Computed values

With TPSS, we obtain for Sr$_{5}$Ge$_{3}$ [#140] (remark: doubtful: the average over energy may be far from the value at the Fermi level itself, and can even change the other way) a density of states within about 0.4 eV of the Fermi level of 0.584 states/eV per atom.
Calculations on a neutral Co vacancy (site 1 of 2) in FeCoNiB3 [Pm] (48-atom cell) with PBEsol (remark: doubtful) yield a density of states within about 0.4 eV of the Fermi level of 0.476 states/eV per atom, a spin polarisation near the Fermi level of -4.41 %, a net spin moment of the cell of 0.722 μB and a largest spin moment on one atom of 0.931 μB.
With PBEsol, we obtain for BaMgZn$_{2}$Ga$_{2}$ [#164] a density of states within about 0.4 eV of the Fermi level of 0.435 states/eV per atom.
Calculations on a Ga-for-Ti substitution in Ti$_{3}$Sn [#221] (1 in 24) with optB88-vdW yield a density of states within about 0.4 eV of the Fermi level of 1.407 states/eV per atom.